vdW-DF3-opt2 predicts that LaYCu₂O₄(112̄0) surface (No. 164) (d_slab = 3.7 Å) has an E_vac − E_VBM of 4.67 eV.

HISS predicts that cubic NaO₃Cl(001) surface (d_slab = 9.9 Å) has an E_vac − E_VBM of 8.37 eV.

r²SCAN gives the (100) surface of GaAlN2 (Pca21) (8.2 Å film) an E_vac − E_VBM of 5.83 eV.

LDA gives the (100) surface of In4AlP5 (I-4m2) (4.1 Å film) an E_vac − E_VBM of 5.43 eV.

PBEsol predicts that the (100) surface of RbAu2PSe4 (I222) (12.8 Å film) has an E_vac − E_VBM of 4.60 eV.

HSE06 predicts that LiBaGaP₂(100) surface (No. 12) (d_slab = 5.4 Å) has an E_vac − E_VBM of 3.98 eV.

PBEsol gives Ba₂HgO₂Br₂(010) surface (No. 12) (d_slab = 6.4 Å) an E_vac − E_VBM of 4.78 eV.

r²SCAN predicts that a 2D sheet of germanium(II) sulfide (remark: doubtful) has an E_vac − E_VBM of 6.74 eV.

PBEsol gives GeSiC(110) surface (No. 109) (d_slab = 4.7 Å) an E_vac − E_VBM of 3.96 eV.

TASK predicts that strontium selenite(100) surface (No. 11) (d_slab = 12.6 Å) has an E_vac − E_VBM of 5.18 eV.

HSE06 gives Hf substituting for Zr in a sheet of ZrSe₂I₂ (16.7% Hf-doped) an E_vac − E_VBM of 6.37 eV.

r²SCAN predicts that LaAuO(112̄0) surface (No. 166) (d_slab = 10.1 Å) has an E_vac − E_VBM of 3.70 eV.

HSE06 gives InAlAsSb(112̄0) surface (No. 160) (d_slab = 6.5 Å) an E_vac − E_VBM of 5.30 eV.

PBEsol gives GaB₃N₃P(112̄0) surface (No. 156) (d_slab = 5.8 Å) an E_vac − E_VBM of 4.89 eV.

r²SCAN+D3(BJ) gives a 2D sheet of InGa₂Te₃ (No. 8) (2-layer stack) an E_vac − E_VBM of 5.15 eV.

HSE06 predicts that ZnSnSbBi(112̄0) surface (No. 160) (d_slab = 9.1 Å) (remark: doubtful: this k-mesh is coarse for a metal) has an E_vac − E_VBM of 4.53 eV.

PBEsol predicts that silicon(IV) sulfide(110) surface (No. 33) (d_slab = 13.9 Å) has an E_vac − E_VBM of 6.19 eV.

PBEsol gives the (100) surface of HgGeSe (Pmn21) (9.7 Å film) an E_vac − E_VBM of 4.74 eV.

mTASK predicts that InGaAl₂P₄(100) surface (No. 121) (d_slab = 13.9 Å) has an E_vac − E_VBM of 5.64 eV.

LDA predicts that CdZn₄Se₄Te(010) surface (No. 44) (d_slab = 8.2 Å) has an E_vac − E_VBM of 5.20 eV.

PBEsol gives Rb₂NbO₃F(100) surface (No. 107) (d_slab = 10.0 Å) an E_vac − E_VBM of 3.78 eV.

HSEsol gives VAlF₅(001) surface (No. 71) (d_slab = 3.8 Å) an E_vac − E_VBM of 8.93 eV.

HSE06 gives Cd₃Se₂Te(010) surface (No. 43) (d_slab = 19.8 Å) an E_vac − E_VBM of 6.05 eV.

optB88-vdW predicts that Al₂SiTe(110) surface (No. 122) (d_slab = 6.3 Å) has an E_vac − E_VBM of 5.06 eV.